[ωB97M-V//ωB97X-D3(BJ)] gas-phase dissociation Ta(SiCl3)Cl4⁺ (rearranged) → TaCl4 + SiCl3⁺ (remark: not checked against measurements): dissociation energy at 0 K = 1.55 eV
[ωB97M-V//ωB97X-D3(BJ)] gas-phase dissociation Mg(NH2)(NEtMe)⁻ → Mg(NH2) + NEtMe⁻ (remark: not checked against measurements): dissociation energy at 0 K = 2.57 eV
[ωB97M-V//ωB97X-D3(BJ)] the gas-phase dissociation SiCl3I⁻ → SiCl2I + Cl⁻ (remark: not checked against measurements): dissociation energy at 0 K = 2.20 eV
[ωB97M-V//ωB97X-D3(BJ)] dissociation of gaseous SiHBr2I⁺ into SiHBrI and Br⁺ (remark: not checked against measurements): dissociation energy at 0 K = 5.84 eV
[ωB97M-V//ωB97X-D3(BJ)] gas-phase dissociation In(EtCp)Me⁺ → In(EtCp) + CH3⁺ (remark: not checked against measurements): dissociation energy at 0 K = 4.36 eV
[ωB97M-V//ωB97X-D3(BJ)] gas-phase dissociation MgH(OEt)⁺ → Mg(OEt)⁺ + H (remark: not checked against measurements): dissociation energy at 0 K = 1.36 eV
[ωB97M-V//ωB97X-D3(BJ)] unimolecular decomposition ZrCl3(O2CH)⁻ → Cl + ZrCl2(O2CH)⁻ in vacuum (remark: not checked against measurements; a ground state's spin is unsure; spin-contaminated): dissociation energy at 0 K = 5.08 eV
[ωB97M-V//ωB97X-D3(BJ)] the gas-phase dissociation Pt(OH)⁻ → Pt⁻ + OH (remark: not checked against measurements): dissociation energy at 0 K = 2.89 eV
[ωB97M-V//ωB97X-D3(BJ)] breakup of the free negative ion TaH2F2⁻ into TaH2F and F⁻ fragments (remark: not checked against measurements; a ground state's spin is unsure): dissociation energy at 0 K = 4.03 eV
[ωB97M-V//ωB97X-D3(BJ)] gas-phase dissociation tBu-amd⁻ → CH3C(N)NC(CH3)3 + tBu⁻, parent molecule: the neutral radical of the N,N'-di-tert-butylacetamidinato ligand (remark: not checked against measurements): dissociation energy at 0 K = 4.94 eV
[ωB97M-V//ωB97X-D3(BJ)] the gas-phase dissociation WCl⁻ → W⁻ + Cl (remark: not checked against measurements; includes a large, rough spin-orbit shift): dissociation energy at 0 K = 4.91 eV
[ωB97M-V//ωB97X-D3(BJ)] breakup of the free negative ion NbOBr⁻ into NbO and Br⁻ fragments (remark: not checked against measurements): dissociation energy at 0 K = 2.33 eV